CaPt3B [P-6m2, #187] was studied in r2SCAN meta-GGA, where its imaginary part of the interband dielectric function at 3 eV equals 11 and its imaginary part of the interband dielectric function at 5 eV equals 6.0.